{"formula": "the gas-phase dissociative electron attachment e⁻ + Ru(CO)4(OH2) → Ru(CO)3(OH2)⁻ (as loosely held pieces) + CO", "xc": "r²SCAN-D4//ωB97X-D3(BJ)", "remark": "not checked against measurements", "reaction threshold energy from thermochemistry at 0 K [eV]": -0.14}
{"formula": "the gas-phase dissociation Ru(CO)2 → Ru(CO) + CO", "xc": "r²SCAN-D4//ωB97X-D3(BJ)", "remark": "not checked against measurements", "bond dissociation energy D_0 [eV]": 2.06}
{"formula": "Ru_i in amorphous HfO2", "case": "charge state -1, EF at midgap, averaged over the lowest-energy site of each cell", "xc": "DD-PBE0 on r²SCAN geometries", "remark": "not checked against measurements; a learned potential made the glass; the glass settled further in some cells", "E_sol vs. isolated Ru atom [eV]": -0.83}
{"formula": "the gas-phase reaction ZrI3 → ZrI2 + I", "xc": "CCSD(T)//PBE0-D3(BJ)", "remark": "not checked against measurements; a ground state's spin is unsure", "reaction enthalpy at 298 K [kJ mol⁻¹]": 363.6}
{"formula": "low-density a-InGaZnO4 (ρ = 5.24 g/cm³)", "case": "Zn atom (bonded to 4 O; 3.66 Å from the defect) at interstitial H (charge -1; as a hydroxyl; nearest metals Zn at 2.4 Å, In at 2.6 Å, In at 3.0 Å, Ga at 3.2 Å and Ga at 3.2 Å)", "xc": "LAK on r²SCAN geometries", "remark": "such values missed their lab check; a learned potential made the glass; metals trap two of the electrons, and in HSE06 such forms are almost never as stable as charge +1; includes a lasting rearrangement of the glass", "⁶⁷Zn quadrupole coupling constant (C_Q) [MHz]": 12.4}
{"formula": "the reaction Mo(CO)2(NO)* → Mo(CO)(NO)* + CO* on Mo(111)", "xc": "RPBE//rev-vdW-DF2", "remark": "further bonds break past the saddle; the top lies below the separated reactants or products", "barrier height from the adsorbed reactant to the transition state [eV]": -0.05}
{"formula": "NbAl3", "sg": "I4/mmm", "case": "interstitial F, most stable site, F next to 2 Al and 1 Nb, F taken from HF with release of H2", "xc": "PBEsol on rescaled r²SCAN geometries", "remark": "not checked against measurements", "solution energy without ZPE correction [eV]": 2.26, "impurity solution energy after r2SCAN zero-point correction [eV]": 2.21}
{"formula": "CH3CH2CC* → CH3CHCC* + H* on Co/Si-terminated CoSi2(110)", "xc": "harmonic transition-state theory on rev-vdW-DF2", "remark": "this method missed its lab check on barriers", "log10 of the forward rate coefficient in s⁻¹ at 200 °C": 4.8, "log10 of the forward rate coefficient in s⁻¹ at 300 °C": 6.1, "log10 of the forward rate coefficient in s⁻¹ at 400 °C": 7.0, "log10 of the site-normalized backward rate constant in s⁻¹ at unit coverages, 300 °C": 8.5}